DFT results

| Compound | Space group | System | Method | Remark | Total magnetic moment difference (cell with one vacancy minus perfect cell) [μ_B] |
|---|---|---|---|---|---|
| Sc2InS | R-3m | neutral In vacancy | DFT (r2SCAN) | - | 0.96 |
| hexagonal B<sub>4</sub>CN<sub>3</sub>Rb | P6<sub>3</sub>/mmc, no. 194 | neutral N vacancy (V<sub>N</sub>) | DFT (r2SCAN) | - | 0.98 |
| rhombohedral Ge<sub>7</sub>Hf<sub>6</sub>Pt<sub>7</sub>Sc | R3, no. 146 | neutral Hf vacancy (V<sub>Hf</sub>) | DFT (r2SCAN) | - | 0.00 |
| tetragonal Ni<sub>2</sub>Pt<sub>4</sub>ScTi | I4/mmm, no. 139 | neutral Ni vacancy (V<sub>Ni</sub>) | DFT (r2SCAN) | - | -0.45 |
| stannite-type Ag<sub>2</sub>GeSe<sub>4</sub>Zn | - | neutral Ge vacancy (V<sub>Ge</sub>) | r2SCAN+rVV10 | - | 0.00 |
| orthorhombic GeHf<sub>3</sub>N | Cmcm, no. 63 | neutral N vacancy (V<sub>N</sub>) | DFT (r2SCAN) | - | 0.00 |
| monoclinic InO<sub>4</sub>Pa | P2/c, no. 13 | neutral O vacancy (V<sub>O</sub>) | DFT (r2SCAN) | - | 0.00 |
| orthorhombic BeN<sub>2</sub>Si | Pmc2<sub>1</sub>, no. 26 | neutral N vacancy (V<sub>N</sub>) | DFT (r2SCAN) | - | 1 |
| rhombohedral LiScSe<sub>2</sub> | R-3m, no. 166 | neutral Se vacancy (V<sub>Se</sub>) | r2SCAN+rVV10 | - | 1.05 |
| orthorhombic Al<sub>6</sub>Ni<sub>9</sub>Si<sub>10</sub> | Imm2, no. 44 | neutral Ni vacancy (V<sub>Ni</sub>) | DFT-PBEsol | - | 0.00 |
| Cu6Zn7Al4Se16 | I-43m | neutral Zn vacancy | DFT (r2SCAN) | - | 0.00 |
| trigonal N<sub>4</sub>Sc<sub>5</sub>Zr<sub>5</sub> | P-3m1, no. 164 | neutral N vacancy (V<sub>N</sub>) | DFT-PBEsol | - | 0.00 |
| NdCu3Ni4O12 | Im-3 | neutral O vacancy | DFT (r2SCAN) | 4f moments left out | 0.00 |
| monoclinic CeN<sub>4</sub>Zr<sub>2</sub> | C2/m, no. 12 | neutral N vacancy (V<sub>N</sub>) | DFT (r2SCAN) | - | 0.00 |
| tetragonal PtTa<sub>4</sub>Zn<sub>2</sub> | I4/mmm, no. 139 | neutral Zn vacancy (V<sub>Zn</sub>) | DFT (r2SCAN) | - | 0.00 |
| trigonal In<sub>3</sub>Pt<sub>2</sub> | P3m1, no. 156 | neutral Pt vacancy (V<sub>Pt</sub>) | DFT (r2SCAN) | - | 0.00 |
| tetragonal Al<sub>4</sub>Ni<sub>13</sub>Pd<sub>2</sub>Ta | P4/m, no. 83 | neutral Ni vacancy (V<sub>Ni</sub>) | DFT (r2SCAN) | - | -0.49 |
| orthorhombic I<sub>4</sub>MgSn | Imma, no. 74 | neutral Sn vacancy (V<sub>Sn</sub>) | DFT (r2SCAN) | - | 0.00 |
| Sc3GaO6 | Ia-3 | neutral O vacancy | DFT (r2SCAN) | - | 0.00 |
| calcite BLuO<sub>3</sub> | - | neutral O vacancy (V<sub>O</sub>) | DFT (r2SCAN) | - | 0.00 |
| rhombohedral Gd<sub>6</sub>O<sub>12</sub>W | R-3, no. 148 | neutral O vacancy (V<sub>O</sub>) | DFT (r2SCAN) | - | 0.00 |
| phenakite-type AsLiO<sub>4</sub>Zn | - | neutral O vacancy (V<sub>O</sub>) | DFT (r2SCAN) | - | 0.00 |
| tetragonal Hf<sub>2</sub>InNi<sub>2</sub>Sb | I-42d, no. 122 | neutral Ni vacancy (V<sub>Ni</sub>) | DFT (r2SCAN) | - | 0.00 |
| rhombohedral CaMgN<sub>4</sub>Zr<sub>2</sub> | R3m, no. 160 | neutral N vacancy (V<sub>N</sub>) | DFT (r2SCAN) | - | 0.00 |